Crystal  Space group  Case  Method  Remark  Result
Ni2Si (dinickel silicide)  Pnma  Al_Ni center, lowest-energy inequivalent site  r²SCAN  -  Al Bader charge 2.22 e; Al site moment, m(Al) 0 Bohr magnetons; relaxation volume ΔV_rel 4.6 Å³; shortest aluminum-nickel distance 2.41 Å; shortest aluminum-silicon distance 2.52 Å
(0001) surface of AlN with three fluorine atoms for every four outermost aluminum atoms  -  surface Al atom (bonded to F and 2 N, and to F of the adsorbate; 1.8 Å below the adsorbate-free surface's top heavy atom) beside reacted CF2 (split into C (on Al and N) and 2 × F (on Al)), adsorbed at a surface density of 1.00 × 10¹⁴ per cm²  r2SCAN on r2SCAN+rVV10 geometries  the slab has an unscreened polarization field; other products may be lower  atoms-in-molecules (AIM) charge on Al in the ground state 2.45 e; Bader charge of Al with the core hole (hole charge included) 2.85 e
amorphous HfO2 layer between (001)-oriented Ti3AlC electrodes  -  Al atom (bonded to 1 C at 2.17 Å, 5 Ti at 2.90 to 3.06 Å and 1 Hf at 3.33 Å; bonded to the added C; in the electrode's outer plane) at C on O's site (0.4 Å outside the electrode's outer plane) in a stack  r²SCAN  one small model of the interface; includes a wider rearrangement of the stack; atoms move off their sites; the stack's own moments are left out  aluminum net charge from Bader partitioning of the ground-state density -0.35 e
hydroxylated m-HfO2(-111) termination (per nm²: 2.3 terminal OH, 2.3 μ-OH, 2.3 H2O)  -  Al atom (in C2H6Al; bonded to 2 C, and to 2 O of the surface) of the adsorbed product of the step O-H* + AlMe3 → O-AlMe2* + CH4, adsorbed at a surface density of 0.76 × 10¹⁴ per cm²  r2SCAN on r2SCAN+rVV10 geometries  the product may have lower forms  atoms-in-molecules (AIM) charge on Al in the ground state 2.38 e; Bader charge of Al with the core hole (hole charge included) 2.60 e; ΔN_Bader of the adsorbate (core-hole state minus ground state, overestimates charge transfer) 0.25